DFT results

compound  case  theory  remark  segregation energy from the sixth atomic layer to the top atomic layer, with that site's H gone to the gas as ½ H2 (negative if favourable) [eV]
H-terminated Si(110)  neutral S atom on Si's site, 1.25 nm² cell  HSE06-D3(BJ)//r2SCAN+rVV10  r2SCAN+rVV10 missed its lab check; its electronic state is in doubt  -1.34